An O atom (bonded to 3 Ga; 2.90 Å from the defect) at an O vacancy holding one H (charge +1; as H on metal; the missing O was bonded to 1 In, 1 Ga and 2 Zn; nearest metals Zn at 1.8 Å, In at 2.2 Å, Zn at 2.3 Å, Zn at 3.0 Å and Ga at 3.1 Å) in amorphous InGaZnO4 quenched at 3 K/ps was studied in HSE06 on r2SCAN geometries (remark: such values missed their lab check; a learned potential made the glass), where its electric quadrupole coupling constant C_Q of the O-17 nucleus equals 5.18 MHz.